With LDA, we obtain for polar orthorhombic ZrO₂ (space group Pca2_1) with 12.5% of the cations replaced by Al and 12.5% by Ta (fully relaxed, one Zr₂₄Al₄Ta₄O₆₄ special quasirandom structure (SQS), single-domain, x_1 along the long axis and x_3 along P, with P referenced to fluorite) (remark: not checked against measurements) a d33,f of a substrate-clamped film along the c axis of -4.08 pm/V.

With r2SCAN, we obtain for tetragonal (P42/nmc) ZrO2 with uncompensated vacancies on 1.56% of the O sites (clamped to the polar phase's (111) plane at -2% biaxial strain, in its own lowest orientation, Zr32O63 cell) (remark: not checked against measurements) an orientationally averaged ε_∞ of 5.24.